Calculated properties

Zn₇Ga₂₄O₄N₂₆ (Imm2, no. 44) | HSE06 | theoretical direct band gap 2.21 eV